r2SCAN gives PrCrB4 (Pbam, no. 55) (remark: 4f levels left out) a computed band gap of 0.00 eV.
r2SCAN gives a (102)-oriented MgAl2GeN4 surface (I-42m, no. 121) a surface energy of 2.26 J/m2.
r²SCAN+U gives CrHfF6 (I4/mmm, no. 139) a net magnetic moment of 0.00 μB/atom.
r2SCAN gives the (10-14) surface of CrN2 (P63/mmc) (no spin) a surface energy of 2.81 J/m2.
r2SCAN gives Sr3Ni4Zn4 (I-43m, no. 217) a formation energy of -0.20 eV/atom.
derived from r²SCAN and from the RPA on formation and cohesion (on r²SCAN's orbitals) predicts that Sr3Cu2Sc2O5S2 (I4/mmm, no. 139) has an excess of the RPA's formation energy over the functional's of -0.04 eV per atom.
r2SCAN predicts that a (112)-oriented Mn2CoSi surface (I-4m2, no. 119) has a work function of 4.53 eV.
PBEsol+DMFT at 600 K with a fixed double counting, paramagnetic predicts that Ni3In2S2 shandite has a paramagnet's gap by DMFT of 0.0 eV, a mass enhancement by DMFT of 1.30, an electronic heat capacity coefficient γ by DMFT, per formula unit of 7.1 mJ/(mol K²), a largest instantaneous local moment along one axis by DMFT of 0.98 μB and a paramagnet's largest lasting local moment along one axis by DMFT of 0.10 μB.
r2SCAN predicts that Sm3Co2Ge3 (Cmcm, no. 63) has a volume of 20.1 Å³/atom.
r2SCAN gives TiCuSi (Pnma) a net magnetic moment of 0.00 μB/atom.
r2SCAN gives a (010)-oriented ordered In0.5Al0.5N surface (Pna21, no. 33) a surface energy of 1.95 J/m2.
r2SCAN gives CuMg3O4 (Pm-3m) (remark: the magnetic order is undecided) a net magnetic moment of 0.00 μB/atom.